Computed values

Ga2O3 in the amorphous phase, Ga atom (with a share of the trapped electrons; neighbours O at 1.91, 1.93 and 2.10 Å; nearest metal Ga at 2.48 Å; 3.69 Å from the defect) at interstitial H (charge -1; as a hydroxyl; nearest metals Ga at 2.4 Å, Ga at 2.7 Å, Ga at 3.6 Å, Ga at 3.7 Å and Ga at 3.7 Å) | DFT (r2SCAN) (remark: such values missed their lab check; a learned potential made the glass; metals trap two of the electrons, and in HSE06 such forms are almost never as stable as charge +1) | ⁷¹Ga quadrupole coupling constant (C_Q): -35.6 MHz | ηQ: 0.45
amorphous In-Ga-Zn oxide (In:Ga:Zn = 5:1:6), O atom (bonded to 3 In; to 2 In and 2 Zn without the defect; 3.49 Å from the defect) at interstitial H (charge -1; as a hydroxyl; nearest metals Zn at 2.3 Å, Zn at 2.3 Å, Zn at 2.5 Å, In at 2.6 Å and Ga at 2.7 Å) | DFT (r2SCAN) (remark: such values missed their lab check; a learned potential made the glass; it may ionize in a larger cell; metals trap two of the electrons, and in HSE06 such forms are almost never as stable as charge +1; includes a lasting rearrangement of the glass) | nuclear quadrupole coupling constant C_Q of ¹⁷O: 3.96 MHz | ηQ: 0.62
gas-phase dissociation SiCl2(NMe2) → SiCl2 + NMe2 | ωB97M-V//ωB97X-D3(BJ) (remark: not checked against measurements) | ΔE_diss(0 K): 2.11 eV
hydroxylated α-cristobalite SiO2(101) (4.9 OH/nm², single silanols), etch step (*O)3SiF + CF4(g) → (*O)2SiF2 + *OCF3 (CF4 breaking the Si-O back bond), 1.63 nm² cell | rev-vdW-DF2//r2SCAN+rVV10 (remark: not checked against measurements) | ΔE_ads prior to reaction (< 0 when bound): -0.17 eV | product energy relative to the separated reactants: 0.50 eV
iPrOH adsorbed on a free monolayer of MoS2, with one top S in 16 missing, coverage 0.72 per nm², intact | r2SCAN+rVV10 (remark: not checked against measurements) | adsorption energy (negative if bound): -0.42 eV
amorphous In-Ga-Zn oxide (In:Ga:Zn = 1:3:6), Ga atom (bonded to 5 O; 3.72 Å from the defect) at interstitial H (charge -1; as H on metal; nearest metals Ga at 1.6 Å, Ga at 2.3 Å, Zn at 2.6 Å, Zn at 3.1 Å and Zn at 3.3 Å) | DFT (r2SCAN) (remark: not checked against measurements; a learned potential made the glass; usually not the lowest form at this charge; without the cell's charged background, about 0.2 eV higher per unit of positive charge; with the core hole its sign may differ) | initial-state chemical shift of the Ga 1s binding energy from its mean in the defect-free film: 0.28 eV | initial-state Ga 1s core-level shift (CLS) from the same atom's binding energy in the pristine structure: -0.03 eV
gaseous SiCl2(NMe2), name: dichloro(dimethylamido)silicon | ωB97X-D3(BJ) | ZPE correction: 2.369 eV
gaseous CuS⁺, cation of: copper monosulfide | ωB97M-V//ωB97X-D3(BJ) | lowest-energy spin multiplicity: 3
bare TiN(100), C atom (bonded to O, and to Ti of the surface) of intact adsorbed CO, coverage 0.86 per nm² | r2SCAN on r2SCAN+rVV10 geometries | Bader charge on C in the ground state: 0.86 e | Bader charge of C with the core hole (hole charge included): 0.16 e | adsorbate's uptake of Bader electrons in response to core ionisation (overstates the charge transfer): 1.18
amorphous Al2O3 surface with an OH density of 7.2 nm⁻², MoCl5 adsorbed on a full inhibitor layer of methanesulfonic acid (bound by MeSO3H + OH* → CH3SO3* + H2O; 3.6 per nm²), less one molecule per cell,, 1.11 nm² cell | r2SCAN+rVV10 (remark: one patch of a glass that a learned potential made; the adsorbed precursor has a lower state, perhaps behind a barrier; the slab has a lower form) | minimum Cl(molecule)–H(surface) distance: 2.33 angstrom | closest Mo···O contact, Mo of the molecule to O of an inhibitor: 2.20 angstrom | Δz of the precursor's Mo from the undisturbed layer's top heavy atom, positive above it: -0.4 angstrom | net Bader charge of the adsorbed molecule: -0.09 e
WOF2 adsorbed on W(110) | optB88-vdW//rev-vdW-DF2 (remark: the same calculation in rev-vdW-DF2 missed its lab check) | adsorption energy E_ads (negative = bound): -4.61 eV | E_form using solid W and HF, H2O and H2 gases as references: -3.49 eV
H interstitial in low-density amorphous InGaZnO4 (4.75 g/cm³) | HSE06 (relaxed in HSE06) (remark: a learned potential made the glass; the activation energy is too high, to judge by measurements) | sample-to-sample σ of the long-range Em referenced to the deepest site, q = +1: 0.21 eV
polar Pca2₁ ZrO2 containing Mg on 3.12% of cation sites together with compensating O-site vacancies on 1.56% of O sites, (001) film at +2% biaxial strain, one quasi-random Zr31MgO63 cell, single domain, axis 1 the long one and 3 along the polarization as counted from fluorite | r2SCAN+rVV10 (remark: not checked against measurements) | elastic modulus C44: 76 GPa | elastic modulus C55: 61 GPa | elastic modulus C66: 93 GPa
(0001) face of ruthenium with 25% of its hcp hollows filled by oxygen in a 2×2 superstructure, S atom (bonded to C, and to 2 Ru of the surface) of intact adsorbed COS, coverage 0.99 per nm² | PBEsol ΔSCF on r2SCAN+rVV10 geometries (remark: not checked against measurements; partly dissociated, with a bond stretched by over 18%; at best metastable, as a reacted form is lower) | BE(S 2p3/2) + Φ(adsorbate-free surface) − BE(S 2p3/2, S bonded to C in COS gas): -3.21 eV
dissociation of adsorbed CF2C(O)CCO into adsorbed CFC(O)CCO and F on Cu(111) | harmonic transition-state theory on rev-vdW-DF2 (remark: this method missed its lab check on barriers) | log10 of the forward rate constant in s⁻¹ at 200 °C: 7.0 | log10 of the forward rate constant in s⁻¹ at 300 °C: 8.1 | log10 of the forward rate constant in s⁻¹ at 400 °C: 8.8 | log10 of the reverse rate constant in s⁻¹ at 300 °C, per site at unit coverages: 6.2
aqueous reaction HF + H14N6Si4 (SMILES N[Si]1(N)N[SiH2]N[SiH2]N[SiH2]N1) → SiF(NH2)2(NHSiH2NHSiH2NHSiH2NH2), undissociated molecules at 1 mol/L in pure water, no explicit solvent | r2SCAN-D4/SMD//B3LYP-D4 (remark: checked against only a few measurements; the continuum hydrates HF too weakly) | ΔG at 25 °C: -62.8 kJ/mol
wurtzite GaN with Gd on 4.17% of the cation sites, stress-free, one quasi-random Ga46Gd2N48 cell, single domain | DFT (PBEsol) (remark: not checked against measurements) | elastic modulus C11: 322 GPa | elastic modulus C12: 126 GPa | elastic modulus C13: 99 GPa | elastic modulus C33: 348 GPa | elastic modulus C44: 84 GPa
BH3* on Co(0001) | detailed balance with unit sticking on r2SCAN+rVV10//rev-vdW-DF2 (remark: the same calculation in rev-vdW-DF2 missed its lab check on binding energies) | log10(k_des/s⁻¹) at 200 °C: -9.1 | log10(k_des/s⁻¹) at 300 °C: -4.6 | log10(k_des/s⁻¹) at 400 °C: -1.5
β-Si3N4 (P63/m), Ti on Si's site, charge -1, spin 1/2, about Cs symmetry, nucleus: Ti with 4 N at 1.93 to 1.99 Å, part of the defect and with the most spin | PBEsol on HSE06 geometries (remark: not checked against measurements) | nuclear quadrupole coupling constant CQ of ⁴⁷Ti: 36.0 MHz
Gd-substituted Al0.67Sc0.33N in the layered hexagonal phase, kept flat, with Gd at 12.5% cation-site occupancy, stress-free, one quasi-random Al26Sc16Gd6N48 cell | DFT-LDA (remark: not checked against measurements) | relative energy (wurtzite phase = 0): 73.3 meV per formula unit
cleavage of the Ge(OH)3–OH bond in gas-phase Ge(OH)4 | r2SCAN-D4//ωB97X-D3(BJ) (remark: not checked against measurements) | ΔE_diss(0 K): 4.24 eV
clean GaN(0001)-2×2 with Ga adatoms, band of the O-H stretch of OH bonded to Ga (one mode per cell) at the reacting site after the step H2O(g) → OH* + H* (at an adatom and the nearest rest atom (bare Ga and bare Ga)), 1.0 nm² cell | r2SCAN+rVV10 (remark: the product may have lower forms) | d_avg of the bonds involved in the stretching mode: 0.964 angstrom | Cartesian interatomic force constant along the bond: 48.6 eV/Å²
electron-attachment-induced cleavage of vapor-phase RhO3 into neutral RhO2 and the atomic oxygen anion | B2GP-PLYP-D3(BJ)//ωB97X-D3(BJ) (remark: not checked against measurements; the double hybrid and the other functionals disagree) | thermodynamic threshold energy at 0 K: 0.33 eV
otherwise clean Si(001)-2×1, reaction Si2H5* → SiH(SiH3)* + H* (decomposition of an adsorbed fragment; the group's H moves to a surface Si atom that is two bonds from its site, and its Si atom bonds to a surface Si atom that is two bonds from its site) at the two atoms of one dimer (Si-Si2H5 and Si-H), 2.36 nm² cell | r2SCAN+rVV10 (remark: not checked against measurements; a bare dimer is flat rather than buckled in some state; other bonds change too) | reaction energy ΔE: -0.66 eV
Si-doped InGaZnO4 (R3m, 25% of Ga sites substituted, 3.1×10²¹ cm⁻³), crystal with Ga and Zn in separate layers, periodic array of neutral dopants, at the undoped r2SCAN lattice, no spin-orbit coupling | TASK on r2SCAN geometries (remark: not checked against measurements) | root-mean-square matrix element for electron scattering by dopants, multiplied by the cell volume, at wavevector transfer 1.12 Å⁻¹ and 2.69 eV from the band edge: 50 eV Å³
gas-phase dissociative electron attachment e⁻ + Sc(MeCp) → Sc + MeCp⁻ | CCSD(T)//ωB97X-D3(BJ) (remark: not checked against measurements) | thermodynamic threshold energy at 0 K: 1.88 eV
gas-phase reaction AuF → Au + F | CCSD(T)//PBE0-D3(BJ) (remark: not checked against measurements) | bond dissociation enthalpy (BDE) at 298 K: 288.8 kJ/mol
gas-phase dissociation [AlMe2Cl]2 → AlMe2Cl + AlMe2Cl | PBE0-D3(BJ)//ωB97X-D3(BJ) (remark: not checked against measurements) | ΔE_diss(0 K): 1.35 eV
a-In–Ga–Zn–O with cation ratio In:Ga:Zn = 4:2:3, Ga atom (neighbours O at 1.81, 1.84 and 1.85 Å; H at 1.63 Å; nearest metal Zn at 2.79 Å; 1.63 Å from the defect) at an O vacancy holding one H (charge +1; as H on metal; the missing O was bonded to 1 In, 1 Ga and 1 Zn; nearest metals Ga at 1.8 Å, In at 2.1 Å, Zn at 2.4 Å, In at 3.2 Å and Zn at 3.3 Å) | LAK on r2SCAN geometries (remark: such values missed their lab check; a learned potential made the glass) | ⁷¹Ga quadrupole coupling constant (C_Q): -11.3 MHz | ηQ: 0.38
vacant Al site on the Al-terminated (11-1) facet of CuAl in the C2/m structure, top atoms shifted to the lowest form found in the cut's own cell, cell with β = 125° | r2SCAN + transition-state theory with r2SCAN vibrations (remark: this method missed its lab check on pure metals' adatoms; its lowest form is Al vacancy plus Al on Cu's site plus Cu on Al's site; another, rearranged cut of this plane is lower; this form of the face wouldn't be stable in equilibrium; the path runs obliquely to this direction) | log10 of the single-defect diffusivity transverse to [1-10] in cm² s⁻¹ at 300 °C: -15.0 | log10 of the surface mass-transport diffusivity δD (cm³/s) at 100 °C across [1-10], stoichiometric crystal: -35.9 | log10 of the surface mass-transport diffusivity δD (cm³/s) at 300 °C across [1-10], stoichiometric crystal: -26.1 | log10 of the surface mass-transport diffusivity δD (cm³/s) at 400 °C across [1-10], stoichiometric crystal: -23.4
orthorhombic Pca2_1 Hf0.5Zr0.5O2 with Gd and Sc on 3.12% and 3.12% of the cation sites and compensating V_O on 1.56% of the O sites, stress-free, one quasi-random Hf15Zr15GdScO63 cell, uniform polarization reversal with oxygen crossing the cation planes, through Pbcm | HSE06 on r2SCAN+rVV10 geometries (remark: not checked against measurements) | ferroelectric switching barrier: 175.9 meV per formula unit
pyridine(ads) on the bare (0001) facet of Ti, coverage 0.84 per nm², intact | r2SCAN+rVV10 (remark: the slab's magnetism is unchecked; the slab's magnetism is probably much exaggerated; some Bader basins are ill defined) | Bader charge on the adsorbate (net, positive for electron loss): -3.14 e